otherwise bare Ge(001)-(2×1), reaction SnH2* → Sn* + H2(g) (elimination from an adsorbed fragment; the group's H leaves with one of its own H atoms) bridging neighbouring atoms of two dimers in one row (Ge and Ge), 2.56 nm² cell; transition-state theory on RPBE//r²SCAN+rVV10 (remark: not checked against measurements; a state with two lone dangling bonds may have a lower, spin-polarized form; the surface rearranged as it relaxed); log k (base 10, s⁻¹), 300 °C 6.5; log k (base 10, s⁻¹), 400 °C 7.5; log k (base 10, s⁻¹), 500 °C 8.2
β-Si3N4(0001) with 6.0 NH2 and 6.0 NH per nm², etch step (*N)2(*NH)Si(OCH3) + HF(g) → (*N)2SiF(OCH3)···*NH2 (HF adding across the Si-N back bond (to *NH)), 1.50 nm² cell; transition-state theory on HSE06-D3(BJ)//r²SCAN+rVV10 (remark: r2SCAN+rVV10 missed its lab check on barriers); base-10 logarithm of the first-order rate constant in s⁻¹ for reaction of the adsorbed reactant at 25 °C -14.8; base-10 logarithm of the first-order rate constant in s⁻¹ for reaction of the adsorbed reactant at 250 °C -3.1; base-10 logarithm of the first-order rate constant in s⁻¹ for reaction of the adsorbed reactant at 600 °C 3.1
SiO2(101) surface (α-cristobalite) bearing 4.9 OH/nm² as single silanols, reaction O-Ni(C5H5)* + H2O → O-Ni(OH)* + CpH (co-reactant's ligand exchange; following O-H* + NiCp2 → O-Ni(C5H5)* + CpH; the grafted Ni is bonded to one O of the surface), 1.63 nm² cell; transition-state theory on rev-vdW-DF2//r²SCAN+rVV10 (remark: r2SCAN+rVV10 missed its lab check on barriers; a higher saddle may lie on the way; the products lie above the transition state); log₁₀ of the first-order rate constant for reaction from the adsorbed state, in s⁻¹, at 300 °C 1.0; log₁₀ of the first-order rate constant for reaction from the adsorbed state, in s⁻¹, at 400 °C 2.8
silicon (100) surface in the 2×1 reconstruction with one hydrogen atom at each end of every dimer, etch step (*Si)2(*SiH)SiF + HF(g) + H2O(g) → (*Si)(*SiH)SiF2 + *SiH + H2O(g) (HF breaking the Si-Si back bond, with H2O as the proton's relay; doped with P; P in place of a subsurface Si, two bonds from the site), 1.18 nm² cell; transition-state theory on HSE06-D3(BJ)//r²SCAN+rVV10 (remark: r2SCAN+rVV10 missed its lab check on barriers; a state is metallic, and so sensitive to the k-mesh; for very heavy doping, and the dopant's effect is uncertain by about 0.1 eV; its electronic state is in doubt); base-10 logarithm of the first-order rate constant in s⁻¹ for reaction of the adsorbed reactant at 25 °C -10.1; base-10 logarithm of the first-order rate constant in s⁻¹ for reaction of the adsorbed reactant at 250 °C -0.6; base-10 logarithm of the first-order rate constant in s⁻¹ for reaction of the adsorbed reactant at 600 °C 4.4
H/Si0.5Ge0.5(100)-(2×1) with 1 H on every dimer atom, reaction Si-H* + AlCl3 → Si-AlCl2* + HCl (ligand exchange on a hydrogen-ended surface), 1.22 nm² cell; transition-state theory on rev-vdW-DF2//r²SCAN+rVV10 (remark: not checked against measurements; one random arrangement of the alloy; the products lie above the transition state); log₁₀ of the first-order rate constant for reaction from the adsorbed state, in s⁻¹, at 300 °C 1.6; log₁₀ of the first-order rate constant for reaction from the adsorbed state, in s⁻¹, at 400 °C 3.3
hydroxylated α-Al2O3(0001) surface with 15.3 nm⁻² of bridging OH, reaction O-H* + TiF4 → O-TiF3* + HF (first ligand exchange), 1.37 nm² cell; transition-state theory on HSE06-D3(BJ)//r²SCAN+rVV10 (remark: r2SCAN+rVV10 missed its lab check on barriers); log10 of the first-order rate constant in s⁻¹ for barrier crossing from the adsorbed state at 100 °C 8.8; log10 of the first-order rate constant in s⁻¹ for barrier crossing from the adsorbed state at 200 °C 9.6; log10 of the first-order rate constant in s⁻¹ for barrier crossing from the adsorbed state at 300 °C 10.1; log10 of the first-order rate constant in s⁻¹ for barrier crossing from the adsorbed state at 400 °C 10.5